Simulation summary

Task: estimate the PBE result for MnCdTe$_{2}$ in Cm, #8.
Answer: m$_{e}$* 0.15 m_e

Q: What does PBEsol give for In2AlN3 in Cmc21 (+2.25% biaxial strain in the (100) plane, other dimensions held)?
A: The m$_{e}$* is 0.08 m_e.

Q: What does PBE give for Ti$_{2}$ZrPb$_{3}$O$_{9}$ in Cmm2, #35 (remark: doubtful)?
A: The m$_{e}$* is 1.16 m_e.

Task: estimate the PBEsol result for MgSnO2 in P21/m.
Answer: m$_{e}$* 0.64 m_e

Q: What does WC give for Sn$_{2}$GeSiO$_{8}$ in Cmm2, #35?
A: The m$_{e}$* is 0.21 m_e.

Task: estimate the LDA result for AlGa$_{2}$ScIn$_{2}$N$_{6}$ in Cm, #8 (uniaxial strain ε = -0.5% along [001]).
Answer: m$_{e}$* 0.20 m_e

Q: What does LDA give for InScY$_{2}$N$_{4}$ in R3m, #160?
A: The m$_{e}$* is 0.37 m_e.

Q: What does revTPSS give for Al$_{2}$YLaO$_{6}$ in P$\bar{3}$m1, #164?
A: The m$_{e}$* is 0.38 m_e.

Q: What does LDA give for Zn2GeSiN4 in Pc (-1% uniaxial strain along [001])?
A: The m$_{e}$* is 0.26 m_e.

Q: What does LAK give for cubic cesium lead tribromide in Pm$\bar{3}$m, #221 (uniaxial strain ε = +3% along [110]) (remark: doubtful: the result may have an error that comes from the set-up or the analysis)?
A: The m$_{e}$* is 0.27 m_e.

Q: What does PBEsol give for ordered Hf$_{0.5}$Zr$_{0.5}$O$_{2}$ in Pmmn, #59?
A: The m$_{e}$* is 0.91 m_e.

Task: estimate the optB88-vdW result for GaAlSc$_{2}$O$_{6}$ in Cm, #8 (+1.2% equibiaxial strain in (010)).
Answer: m$_{e}$* 0.55 m_e

Q: What does PBE give for ZrP$_{2}$S$_{6}$ in Fdd2, #43?
A: The m$_{e}$* is 1.62 m_e.

Q: What does TASK give for MgHg$_{2}$STe$_{2}$ in Imm2, #44?
A: The m$_{e}$* is 0.11 m_e.

Task: estimate the AM05 result for AlBN$_{2}$ in P3m1, #156 (pressurized to 16 GPa).
Answer: m$_{e}$* 0.48 m_e

Task: estimate the LDA (VWN) result for BN (boron nitride) in Fmm2, #42 (uniaxial strain ε = -1.2% along [100]).
Answer: m$_{e}$* 0.46 m_e

Task: estimate the PW91 result for AlVO4 in I-4m2 (+1% biaxial strain in the (100) plane, other dimensions held) (remark: doubtful).
Answer: m$_{e}$* 0.43 m_e

Task: estimate the PBEsol result for Al$_{4}$Zn$_{3}$Mg$_{3}$N$_{8}$ in C2, #5 (+3% [010] uniaxial strain, lateral dimensions fixed).
Answer: m$_{e}$* 0.21 m_e

Task: estimate the r²SCAN result for α-SnCN$_{2}$H$_{5}$I$_{3}$ in Amm2, #38 (uniaxial strain ε = +1.5% along [010]).
Answer: m$_{e}$* 0.19 m_e

Q: What does LDA give for Hf$_{2}$CaO$_{5}$ in Cmcm, #63 (-1.5% equibiaxial strain in (001)) (remark: doubtful)?
A: The m$_{e}$* is 1.88 m_e.

Task: estimate the PBEsol result for AlGa$_{4}$InAs$_{6}$ in P3m1, #156 (uniaxial strain ε = -0.5% along [0001]) (remark: doubtful: the gap is so narrow that the bands may be inverted).
Answer: m$_{e}$* 0.03 m_e

Q: What does PBEsol give for NbN in I41md (remark: doubtful: the gap is so narrow that the bands may be inverted)?
A: The m$_{e}$* is 0.47 m_e.

Q: What does GFN1-xTB (tight binding) give for MoWS$_{2}$Se$_{2}$ in P$\bar{6}$m2, #187?
A: The m$_{e}$* is 0.59 m_e.

Q: What does optB86b-vdW give for monoclinic AlNbO4 in C2/m (+4.5% biaxial strain in the (100) plane, other dimensions held)?
A: The m$_{e}$* is 1.65 m_e.